compound & symmetry & system & functional & result & expt. \\
\hline
Ga2NiTa5 & I4/mcm, tetragonal & - & r²SCAN & calculated E_gap 0.0 eV & - \\
Ga3Hf5 & P63/mcm, hexagonal & - & GGA-PBE & net magnetization 0.0 Bohr magnetons per atom & - \\
AuLiNaSb & Pmmn, orthorhombic & - & HSE & calculated E_gap 0.3 eV & - \\
Cr4InNaTe8 & F-43m, cubic & - & r²SCAN & net magnetization 0.9 Bohr magnetons per atom & - \\
NaCaLuF6 & P3 & - & HSE & V/N 12 Å³/atom & - \\
FeO & I41/a, tetragonal & - & a test of r2SCAN+U's magnetic order (no splitting calculated) & average altermagnetic splitting ⟨ΔE⟩ from HSE06 0.000 eV & - \\
La5Pt2Bi & I4/mcm & - & GGA-PBE & mass per unit volume 8.79 g/cm^3; ΔE vs. competing phases 20 meV per atom; E_coh 5.22 eV atom⁻¹; D(E_F) 1.10 per eV per atom & - \\
Na2MnP & P4/nmm & - & r²SCAN & maximum magnetic moment on an individual atom 3.75 Bohr magnetons; saturation magnetization 0.00 T; abs((N_↑ − N_↓)/(N_↑ + N_↓)) at E_F 0.0 %; energy of the lowest non-ferromagnetic order relative to the ferromagnetic state -478 meV per magnetic atom & - \\
P3Pd & Im-3, cubic & compare: mixture & GGA-PBEsol & V_0 (PBEsol) 16.67 Å³/atom; E_form at the PBEsol level -0.354 eV atom⁻¹ & - \\
Sr5Zn4Ga6 & P-3m1 & - & r²SCAN & V/N 25 Å³/atom & - \\
rock-salt NaF & Fm-3m & - & GGA-PBE & calculated E_gap 6.1 eV & band gap = 11.0 eV \\
Cs2LiO4P & Cmc21, orthorhombic & - & r²SCAN & mass per unit volume 4.30 g/cm^3; ΔE vs. competing phases -20 meV per atom; E_coh 4.66 eV atom⁻¹ & - \\